| formula | space group | theory | formation energy [eV per atom] |
|---|---|---|---|
| NpTe2 | No. 129 | r²SCAN+rVV10 | -1.22 |